DFT results

vdW-DF-cx run on Nb1 O10 V1 W2 (space group P4mm) (remark: doubtful) finished: maximum local spin moment = 0.660 μ_B
r²SCAN run on F6 Re1 Zn1 (space group R-3) finished: maximum local spin moment = 1.787 μ_B
GGA-PBEsol run on Mn1 Na1 O4 Rb2 (space group P2_1/m), (010)-oriented surface, 8.9-Å-thick slab finished: maximum local spin moment = 1.452 μ_B
LAK run on Cs2MgCrH6 (space group P-3m1) finished: maximum local spin moment = 2.041 μ_B
GGA-PBEsol run on F5 Ga1 Ti1 (space group C2/c), Sc substituting for Ti (Sc_{Ti}), 1 of 4 replaced (remark: doubtful: differences from other cells or methods may come from unequal k-meshes, smearings or other settings) finished: maximum local spin moment = 0.209 μ_B
HSE run on NaBrF2 (space group P63/mmc), Te substituting for Br, 1 in 8 finished: maximum local spin moment = 0.638 μ_B
HISS run on europium dicarbide (EuC2) (space group I4/mmm), (100)-oriented surface, 7.6-Å-thick slab finished: maximum local spin moment = 6.853 μ_B
HSEsol run on Hf2 Se8 V1 Zr1 (space group P2/m) finished: maximum local spin moment = 1.726 μ_B